At the r2SCAN+rVV10 level, the (113̄) facet of monoclinic Zn₇Hg₇GdLiSe₈S₈ in No. 8 shows an E_surf of 0.5 J m⁻².